Calculated properties

With r2SCAN meta-GGA, we obtain for ErMnSi (space group Pnma) a plasma frequency of 1.99 eV, a root-mean-square Fermi velocity of 1.84 ×10⁵ m/s, an interconnect figure of merit ρλ of 24.8 ×10⁻¹⁶ Ω m², a minimum plasma frequency of 1.87 eV, a maximum plasma frequency of 2.20 eV and a ρλ product along the best axis of 20.4 ×10⁻¹⁶ Ω m².
With r2SCAN+rVV10, we obtain for Ca$_{2}$CoIr (space group R3m, #160) a plasma frequency of 2.68 eV, a root-mean-square Fermi velocity of 4.09 ×10⁵ m/s, an interconnect figure of merit ρλ of 28.8 ×10⁻¹⁶ Ω m², a minimum plasma frequency of 1.18 eV, a maximum plasma frequency of 3.17 eV and a ρλ product along the best axis of 20.6 ×10⁻¹⁶ Ω m².
With r2SCAN meta-GGA, we obtain for CaZrNbIr$_{2}$ (space group I$\bar{4}$m2, #119) a plasma frequency of 3.41 eV, a root-mean-square Fermi velocity of 4.41 ×10⁵ m/s, an interconnect figure of merit ρλ of 19.3 ×10⁻¹⁶ Ω m², a minimum plasma frequency of 3.35 eV, a maximum plasma frequency of 3.55 eV and a ρλ product along the best axis of 16.7 ×10⁻¹⁶ Ω m².
Calculations on Ca$_{2}$LaN (space group P4/nmm, #129) with r2SCAN+rVV10 yield a plasma frequency of 2.93 eV, a root-mean-square Fermi velocity of 4.20 ×10⁵ m/s, an interconnect figure of merit ρλ of 26.8 ×10⁻¹⁶ Ω m², a minimum plasma frequency of 1.42 eV, a maximum plasma frequency of 3.44 eV and a ρλ product along the best axis of 19.7 ×10⁻¹⁶ Ω m².
Calculations on BaPdNpTe3 (space group P21/m) with r2SCAN+rVV10 yield a plasma frequency of 1.40 eV, a root-mean-square Fermi velocity of 2.86 ×10⁵ m/s, an interconnect figure of merit ρλ of 76.0 ×10⁻¹⁶ Ω m², a minimum plasma frequency of 0.40 eV, a maximum plasma frequency of 2.31 eV and a ρλ product along the best axis of 28.6 ×10⁻¹⁶ Ω m².
With r2SCAN meta-GGA, we obtain for Sr$_{3}$Ag$_{9}$Al$_{2}$ (space group Immm, #71) a plasma frequency of 4.18 eV, a root-mean-square Fermi velocity of 6.24 ×10⁵ m/s, an interconnect figure of merit ρλ of 18.8 ×10⁻¹⁶ Ω m², a minimum plasma frequency of 3.48 eV, a maximum plasma frequency of 5.20 eV and a ρλ product along the best axis of 12.6 ×10⁻¹⁶ Ω m².
Calculations on MgCuGe (space group I4/mmm, #139) with r2SCAN meta-GGA yield a plasma frequency of 5.61 eV, a root-mean-square Fermi velocity of 9.16 ×10⁵ m/s, an interconnect figure of merit ρλ of 15.2 ×10⁻¹⁶ Ω m², a minimum plasma frequency of 4.53 eV, a maximum plasma frequency of 6.08 eV and a ρλ product along the best axis of 13.4 ×10⁻¹⁶ Ω m².
Calculations on Y$_{4}$SnTe$_{2}$Se (space group P2/m, #10) with r2SCAN+rVV10 yield a plasma frequency of 3.58 eV, a root-mean-square Fermi velocity of 6.13 ×10⁵ m/s, an interconnect figure of merit ρλ of 24.9 ×10⁻¹⁶ Ω m², a minimum plasma frequency of 3.11 eV, a maximum plasma frequency of 4.06 eV and a ρλ product along the best axis of 20.6 ×10⁻¹⁶ Ω m².
With r2SCAN meta-GGA, we obtain for Ca3ScPt4 (space group P4/mmm) a plasma frequency of 4.93 eV, a root-mean-square Fermi velocity of 7.21 ×10⁵ m/s, an interconnect figure of merit ρλ of 15.9 ×10⁻¹⁶ Ω m², a minimum plasma frequency of 4.48 eV, a maximum plasma frequency of 5.14 eV and a ρλ product along the best axis of 14.7 ×10⁻¹⁶ Ω m².
With r2SCAN+rVV10, we obtain for CaYIn2Te4 (space group P2/m) a plasma frequency of 1.74 eV, a root-mean-square Fermi velocity of 2.73 ×10⁵ m/s, an interconnect figure of merit ρλ of 52.9 ×10⁻¹⁶ Ω m², a minimum plasma frequency of 1.34 eV, a maximum plasma frequency of 2.05 eV and a ρλ product along the best axis of 41.3 ×10⁻¹⁶ Ω m².
Calculations on Ti6SnN (space group R-3m) with r2SCAN meta-GGA yield a plasma frequency of 2.31 eV, a root-mean-square Fermi velocity of 2.68 ×10⁵ m/s, an interconnect figure of merit ρλ of 26.3 ×10⁻¹⁶ Ω m², a minimum plasma frequency of 2.01 eV, a maximum plasma frequency of 2.81 eV and a ρλ product along the best axis of 18.1 ×10⁻¹⁶ Ω m².
With r2SCAN+rVV10, we obtain for VSb (space group Pmma, #51) a plasma frequency of 3.08 eV, a root-mean-square Fermi velocity of 3.35 ×10⁵ m/s, an interconnect figure of merit ρλ of 19.0 ×10⁻¹⁶ Ω m², a minimum plasma frequency of 2.33 eV, a maximum plasma frequency of 3.59 eV and a ρλ product along the best axis of 15.6 ×10⁻¹⁶ Ω m².
With r2SCAN meta-GGA, we obtain for Sn$_{2}$P (space group Cmcm, #63) a plasma frequency of 6.29 eV, a root-mean-square Fermi velocity of 10.9 ×10⁵ m/s, an interconnect figure of merit ρλ of 14.3 ×10⁻¹⁶ Ω m², a minimum plasma frequency of 5.29 eV, a maximum plasma frequency of 6.92 eV and a ρλ product along the best axis of 12.5 ×10⁻¹⁶ Ω m².
With r2SCAN meta-GGA, we obtain for Y$_{2}$Pt$_{3}$AgSn$_{4}$ (space group P$\bar{4}$m2, #115) a plasma frequency of 5.08 eV, a root-mean-square Fermi velocity of 7.73 ×10⁵ m/s, an interconnect figure of merit ρλ of 15.1 ×10⁻¹⁶ Ω m², a minimum plasma frequency of 4.99 eV, a maximum plasma frequency of 5.13 eV and a ρλ product along the best axis of 14.6 ×10⁻¹⁶ Ω m².
Calculations on BaNi$_{5}$InP$_{2}$ (space group P4/mmm, #123) with r2SCAN meta-GGA yield a plasma frequency of 4.20 eV, a root-mean-square Fermi velocity of 4.31 ×10⁵ m/s, an interconnect figure of merit ρλ of 12.6 ×10⁻¹⁶ Ω m², a minimum plasma frequency of 2.50 eV, a maximum plasma frequency of 4.83 eV and a ρλ product along the best axis of 9.42 ×10⁻¹⁶ Ω m².
Calculations on DyCuSi (space group P6$_{3}$/mmc, #194) with r2SCAN meta-GGA yield a plasma frequency of 2.93 eV, a root-mean-square Fermi velocity of 3.87 ×10⁵ m/s, an interconnect figure of merit ρλ of 27.8 ×10⁻¹⁶ Ω m², a minimum plasma frequency of 2.03 eV, a maximum plasma frequency of 3.29 eV and a ρλ product along the best axis of 23.1 ×10⁻¹⁶ Ω m².
Calculations on Nb3C2 (space group P-3m1) with r2SCAN meta-GGA yield a plasma frequency of 2.58 eV, a root-mean-square Fermi velocity of 3.09 ×10⁵ m/s, an interconnect figure of merit ρλ of 25.0 ×10⁻¹⁶ Ω m², a minimum plasma frequency of 1.20 eV, a maximum plasma frequency of 3.05 eV and a ρλ product along the best axis of 18.6 ×10⁻¹⁶ Ω m².
With r2SCAN meta-GGA, we obtain for CoPt$_{2}$ (space group Immm, #71) a plasma frequency of 6.06 eV, a root-mean-square Fermi velocity of 5.47 ×10⁵ m/s, an interconnect figure of merit ρλ of 8.54 ×10⁻¹⁶ Ω m², a minimum plasma frequency of 5.02 eV, a maximum plasma frequency of 7.36 eV and a ρλ product along the best axis of 5.65 ×10⁻¹⁶ Ω m².
Calculations on Gd$_{2}$RhGa$_{4}$Ge$_{2}$ (space group I4/mmm, #139) with r2SCAN meta-GGA yield a plasma frequency of 3.21 eV, a root-mean-square Fermi velocity of 5.26 ×10⁵ m/s, an interconnect figure of merit ρλ of 26.9 ×10⁻¹⁶ Ω m², a minimum plasma frequency of 2.26 eV, a maximum plasma frequency of 3.59 eV and a ρλ product along the best axis of 21.6 ×10⁻¹⁶ Ω m².
Calculations on Sc$_{2}$ZrGa (space group P4/mmm, #123) with r2SCAN meta-GGA yield a plasma frequency of 3.78 eV, a root-mean-square Fermi velocity of 3.78 ×10⁵ m/s, an interconnect figure of merit ρλ of 13.7 ×10⁻¹⁶ Ω m², a minimum plasma frequency of 2.67 eV, a maximum plasma frequency of 4.22 eV and a ρλ product along the best axis of 11.2 ×10⁻¹⁶ Ω m².
With r2SCAN meta-GGA, we obtain for Y$_{2}$ScAlO (space group P4/mmm, #123) a plasma frequency of 3.66 eV, a root-mean-square Fermi velocity of 3.74 ×10⁵ m/s, an interconnect figure of merit ρλ of 14.3 ×10⁻¹⁶ Ω m², a minimum plasma frequency of 3.64 eV, a maximum plasma frequency of 3.70 eV and a ρλ product along the best axis of 13.7 ×10⁻¹⁶ Ω m².
Calculations on W3Ru3Ir2 (space group Pmmm) with r2SCAN meta-GGA yield a plasma frequency of 5.71 eV, a root-mean-square Fermi velocity of 5.28 ×10⁵ m/s, an interconnect figure of merit ρλ of 8.79 ×10⁻¹⁶ Ω m², a minimum plasma frequency of 4.93 eV, a maximum plasma frequency of 6.18 eV and a ρλ product along the best axis of 7.43 ×10⁻¹⁶ Ω m².
With r2SCAN meta-GGA, we obtain for Ti$_{4}$RhIr$_{2}$ (space group R$\bar{3}$m, #166) a plasma frequency of 3.76 eV, a root-mean-square Fermi velocity of 4.04 ×10⁵ m/s, an interconnect figure of merit ρλ of 15.2 ×10⁻¹⁶ Ω m², a minimum plasma frequency of 3.75 eV, a maximum plasma frequency of 3.77 eV and a ρλ product along the best axis of 15.1 ×10⁻¹⁶ Ω m².
With r2SCAN meta-GGA, we obtain for La$_{3}$Ni$_{2}$PtSn$_{3}$ (space group P$\bar{6}$2m, #189) a plasma frequency of 2.00 eV, a root-mean-square Fermi velocity of 3.74 ×10⁵ m/s, an interconnect figure of merit ρλ of 47.1 ×10⁻¹⁶ Ω m², a minimum plasma frequency of 1.52 eV, a maximum plasma frequency of 2.70 eV and a ρλ product along the best axis of 25.0 ×10⁻¹⁶ Ω m².